formula  symmetry  system  theory  remark  enthalpy of formation [eV per atom]  expt.
MoSi2-type Ti2Pd  I4/mmm  -  BLYP  doubtful: it includes the strain energy of another functional's geometry  -0.4  -
NiTi  #139  -  SevenNet-l3i5 (machine-learned potential)  -  -0.4  NiTi (phase not stated): formation enthalpy = -67 kJ/mol, or -0.347 eV/atom (298 K)
CaHgI2  #166  -  WC  doubtful: it relaxed to a cell whose proportions differ from the given one's by over 8%  -1.3  -
In3Al3GaP2As5  Cm  -  MACE-MPA-0 (machine-learned potential)  -  -0.4  -
In2Ga2S3Se  #8  nanosheet, layer number N = 1  PET-MAD-S 1.6+D3(BJ) (machine-learned potential)  -  -0.7  -
Co3Ni5  #10  -  HSE06  doubtful: it includes the strain energy of another functional's geometry  -0.1  -
CuAg3Cd2Ge2S4Se4  #5  -  PET-OMat-S (machine-learned potential)  -  -0.3  -
Mg3AlSc2Cd2  Immm  -  LAK  doubtful: it includes the strain energy of another functional's geometry  -0.2  -
Cs2GeBr5I  #107  -  AM05  doubtful: it includes the strain energy of another functional's geometry  -1.3  -
Pt2Ni5  #12  -  r2SCAN  -  -0.1  -
KNa3Nb4O12  #229  -  SevenNet-l3i5+D3(BJ) (machine-learned potential)  -  -2.4  -
IrNi3CuAl5  P4mm  -  LDA  doubtful: it includes the strain energy of another functional's geometry  -0.7  -
Ba4Sc2TaSnO12  I4/mmm  -  PBEsol  -  -2.9  -
Co5Te6  #148  -  LDA  doubtful: it includes the strain energy of another functional's geometry  -0.1  -
Cs2Te3  #36  -  PBEsol  -  -0.8  -
Cr3MoFe2  Amm2  -  PBEsol  -  0.1  -
BaRh2Zn  #160  -  r2SCAN  -  -0.3  -
TaTe5  #63  nanosheet, layer number N = 1  rVV10  -  0.0  -
Zr3TiMoC4  Cm  -  PBEsol  -  -0.7  -
BeSiAs2  Pmn21  -  rSCAN  -  -0.2  -
ZrAg5  C2/m  -  optB88-vdW  doubtful: it includes the strain energy of another functional's geometry  0.0  -
NbCuSn  Pnma  -  BLYP  doubtful: it includes the strain energy of another functional's geometry  0.2  -
Sr4CdCuP2As2  Cm  -  BEEF-vdW  doubtful: it includes the strain energy of another functional's geometry  -0.9  -
AlBiS2  #13  -  r²SCAN+SOC  doubtful: it includes the strain energy of another functional's geometry  -0.9  -